Calculated properties

- P4/nmm ZrS(001) on P63mc AlN(10-10): r²SCAN+rVV10 with HSE06 band edges (remark: this method failed a lab check: a barrier's change between two metals on one substrate) electron Schottky barrier 2.44 eV, hole Schottky barrier 3.20 eV
- NbN(100) (Fm-3m)/AlN(10-10) (P6_3mc) stack: r²SCAN+rVV10 with HSE06 band edges (remark: this method failed a lab check: a barrier's change between two metals on one substrate) electron Schottky barrier 2.62 eV, hole Schottky barrier 3.02 eV
- TmIn3(110) (Pm-3m)/As2Te3(001) (C2/m) stack: r²SCAN+rVV10 with HSE06 band edges (remark: this method failed a lab check: a barrier's change between two metals on one substrate; 4f levels left out) electron Schottky barrier 0.186 eV, hole Schottky barrier 0.479 eV
- Gd2BiO2(001) (I4/mmm)/NaCl(100) (Fm-3m) stack, coincidence cell 2: r²SCAN+rVV10 with HSE06 band edges (remark: this method failed a lab check: a barrier's change between two metals on one substrate; 4f levels left out) electron Schottky barrier 3.99 eV, hole Schottky barrier 2.70 eV